{"compound": "Ag6ZnSn", "space_group": "Pmm2", "system": "+2.4% biaxial strain in the (100) plane, other dimensions held", "method": "PET-OMAD-S (machine-learned potential)", "total energy per atom referenced to zero strain [meV/atom]": 12.18, "average of the two in-plane principal stresses (tension taken as positive) [GPa]": 4.500}
{"compound": "Fe3MnLa4Si4", "space_group": "P-4m2", "system": "ε_biax = +4.5% in the (110) plane", "method": "MACE-MPA-0 (machine-learned potential)", "total energy per atom referenced to zero strain [meV/atom]": 24.73, "average of the two in-plane principal stresses (tension taken as positive) [GPa]": 4.031}
{"compound": "NbFeLiO4", "space_group": "Imma", "system": "ε_[100] = +1.2%, uniaxial", "method": "PET-OMat-S (machine-learned potential)", "total energy per atom referenced to zero strain [meV/atom]": 0.480, "uniaxial stress (+ tensile, − compressive) [GPa]": 1.045}
{"compound": "Bi4Sb2Te5Se", "space_group": "P3m1", "system": "ε_biax = +1% in the (0001) plane", "method": "SevenNet-0+D3(BJ) (machine-learned potential)", "total energy per atom referenced to zero strain [meV/atom]": 0.804, "average of the two in-plane principal stresses (tension taken as positive) [GPa]": 0.401}
{"compound": "HZO", "space_group": "P-4m2", "system": "ε_[110] = -0.8%, uniaxial", "method": "PBEsol", "total energy per atom referenced to zero strain [meV/atom]": 1.071, "uniaxial stress (+ tensile, − compressive) [GPa]": -3.600}
{"compound": "HfSi3CGe3", "space_group": "Pmm2", "system": "ε_biax = -2% in the (100) plane", "method": "PBEsol", "total energy per atom referenced to zero strain [meV/atom]": 8.214, "average of the two in-plane principal stresses (tension taken as positive) [GPa]": -3.379}
{"compound": "ZrHfPb2O6", "space_group": "R3m", "system": "+2.4% equibiaxial strain in (11-20), other strain components zero", "method": "PBE", "total energy per atom referenced to zero strain [meV/atom]": 12.73, "average of the two in-plane principal stresses (tension taken as positive) [GPa]": 5.672}
{"compound": "GaRu2EuAs", "space_group": "I4mm", "system": "ε_biax = +0.75% in the (001) plane", "method": "MACE-MPA-0 (machine-learned potential)", "total energy per atom referenced to zero strain [meV/atom]": 1.017, "average of the two in-plane principal stresses (tension taken as positive) [GPa]": 1.143}
{"compound": "FeNi3", "space_group": "R-3m", "system": "ε_biax = -2% in the (0001) plane", "method": "SevenNet-0 (machine-learned potential)", "total energy per atom referenced to zero strain [meV/atom]": 6.274, "average of the two in-plane principal stresses (tension taken as positive) [GPa]": -4.902}
{"compound": "Zr2Hf2C3N", "space_group": "R3m", "system": "ε_[0001] = -0.75%, uniaxial", "method": "MACE-MPA-0 (machine-learned potential)", "total energy per atom referenced to zero strain [meV/atom]": 0.995, "uniaxial stress (+ tensile, − compressive) [GPa]": -3.355}
{"compound": "silver iodide-IV", "system": "ε_biax = +3% in the (001) plane", "method": "GFN1-xTB (tight binding)", "remark": "doubtful: it relaxed to a cell whose proportions differ from the given one's by over 8%", "total energy per atom referenced to zero strain [meV/atom]": 2.255, "average of the two in-plane principal stresses (tension taken as positive) [GPa]": 0.363}
{"compound": "BiFeO3", "space_group": "R3c", "system": "+1% biaxial strain in the (0001) plane, other dimensions held", "method": "PBE", "remark": "not the ground state; doubtful", "total energy per atom referenced to zero strain [meV/atom]": 1.989, "average of the two in-plane principal stresses (tension taken as positive) [GPa]": 1.681}
{"compound": "Ge2Si", "space_group": "P3m1", "system": "+4.5% equibiaxial strain in (0001), other strain components zero", "method": "SevenNet-l3i5 (machine-learned potential)", "total energy per atom referenced to zero strain [meV/atom]": 43.15, "average of the two in-plane principal stresses (tension taken as positive) [GPa]": 6.067}
{"compound": "wurtzite BeTe", "space_group": "P63mc", "system": "+1.5% biaxial strain in the (0001) plane, other dimensions held", "method": "PBE", "total energy per atom referenced to zero strain [meV/atom]": 4.015, "average of the two in-plane principal stresses (tension taken as positive) [GPa]": 2.063}
{"compound": "Ru6La2SiGe3", "space_group": "P-6m2", "system": "ε_biax = -1.2% in the (0001) plane", "method": "PBE", "remark": "doubtful", "total energy per atom referenced to zero strain [meV/atom]": 4.016}
{"compound": "Pt4S3Se4Te", "space_group": "Pm", "system": "+2% equibiaxial strain in (001), other strain components zero", "method": "rev-vdW-DF2", "total energy per atom referenced to zero strain [meV/atom]": 6.883, "average of the two in-plane principal stresses (tension taken as positive) [GPa]": 2.553}
{"compound": "Cu7InO4", "space_group": "C2/m", "system": "ε_[001] = -0.5%, uniaxial", "method": "MACE-MPA-0+D3(BJ) (machine-learned potential)", "total energy per atom referenced to zero strain [meV/atom]": 0.018, "uniaxial stress (+ tensile, − compressive) [GPa]": -0.091}
{"compound": "SnGeSi6", "space_group": "P-42m", "system": "ε_[110] = +0.75%, uniaxial", "method": "PBE", "total energy per atom referenced to zero strain [meV/atom]": 0.508, "uniaxial stress (+ tensile, − compressive) [GPa]": 0.989}
{"compound": "antifluorite magnesium plumbide", "system": "under uniaxial strain of +2% in the [110] direction, other dimensions fixed", "method": "EAM (force field)", "total energy per atom referenced to zero strain [meV/atom]": 1.009, "uniaxial stress (+ tensile, − compressive) [GPa]": 0.525}
{"compound": "SnZrSrBaO6", "space_group": "F-43m", "system": "ε_biax = -1% in the (001) plane", "method": "LDA", "total energy per atom referenced to zero strain [meV/atom]": 3.433, "average of the two in-plane principal stresses (tension taken as positive) [GPa]": -3.939}
{"compound": "LuGaPAs", "space_group": "Pmm2", "system": "+0.8% biaxial strain in the (010) plane", "method": "PBEsol", "total energy per atom referenced to zero strain [meV/atom]": 1.098, "average of the two in-plane principal stresses (tension taken as positive) [GPa]": 0.920}
{"compound": "ZnHg6SeTe6", "space_group": "R3m", "system": "ε_biax = +2% in the (0001) plane", "method": "PBE", "total energy per atom referenced to zero strain [meV/atom]": 5.487, "average of the two in-plane principal stresses (tension taken as positive) [GPa]": 1.263}
{"compound": "zinc metasilicate", "space_group": "C2/m", "system": "ε_[010] = -0.75%, uniaxial", "method": "PET-OMat-S (machine-learned potential)", "total energy per atom referenced to zero strain [meV/atom]": 0.529, "uniaxial stress (+ tensile, − compressive) [GPa]": -2.276}
{"compound": "W3Ge2Si4", "space_group": "Cm", "system": "ε_biax = +0.75% in the (001) plane", "method": "PET-OMat-S (machine-learned potential)", "total energy per atom referenced to zero strain [meV/atom]": 1.995, "average of the two in-plane principal stresses (tension taken as positive) [GPa]": 2.943}